{"compound": "gas-phase dissociative ionization e⁻ + SnMe(SiH3) → SnMe⁺ + SiH3 + 2 e⁻", "method": "PBE0-D3(BJ)//ωB97X-D3(BJ)", "remark": "not checked against measurements", "reaction threshold energy from thermochemistry at 0 K [eV]": 8.95}
{"compound": "electron-attachment-induced dissociation of S₂F₂ gas into the SF⁻ anion and neutral SF", "system": "parent molecule: disulfur difluoride", "method": "PBE0-D3(BJ)//ωB97X-D3(BJ)", "remark": "not checked against measurements", "reaction threshold energy from thermochemistry at 0 K [eV]": 1.27}
{"compound": "gas-phase dissociative ionization e⁻ + WCp(NO) → WCp⁺ + NO + 2 e⁻", "method": "r2SCAN-D4//ωB97X-D3(BJ)", "remark": "not checked against measurements; a ground state's spin is unsure", "reaction threshold energy from thermochemistry at 0 K [eV]": 10.50}
{"compound": "dissociative electron attachment to gas-phase GaH(NH₂) yielding H⁻ and Ga(NH₂)", "method": "ωB97M-V//ωB97X-D3(BJ)", "remark": "not checked against measurements", "reaction threshold energy from thermochemistry at 0 K [eV]": 0.48}
{"compound": "gas-phase dissociative ionization e⁻ + AlMe2(SiMe3) → AlMe2 + SiMe3⁺ + 2 e⁻", "method": "B2GP-PLYP-D3(BJ)//ωB97X-D3(BJ)", "remark": "not checked against measurements", "reaction threshold energy from thermochemistry at 0 K [eV]": 9.07}
{"compound": "dissociative electron attachment to gas-phase SbHF yielding SbF⁻ + H", "method": "CCSD(T)//ωB97X-D3(BJ)", "remark": "not checked against measurements", "reaction threshold energy from thermochemistry at 0 K [eV]": 1.26}
{"compound": "electron-attachment-induced CO loss from gas-phase Co(SiH₃)(CO) giving Co(SiH₃)⁻", "method": "PBE0-D3(BJ)//ωB97X-D3(BJ)", "remark": "not checked against measurements; a ground state's spin is unsure", "reaction threshold energy from thermochemistry at 0 K [eV]": 0.56}
{"compound": "the gas-phase dissociative electron attachment e⁻ + AsH(OH) → As(OH)⁻ + H", "method": "B2GP-PLYP-D3(BJ)//ωB97X-D3(BJ)", "remark": "not checked against measurements", "reaction threshold energy from thermochemistry at 0 K [eV]": 2.00}